With r2SCAN, we obtain for cubic Hg₂MnReO₆ (space group Fm-3m) (remark: not the ground state; doubtful: the cell and its end members may not have kept one structure) a mixing energy relative to HgReO₃ and HgMnO₃ in the Pm-3m structure of -73.41 meV per atom.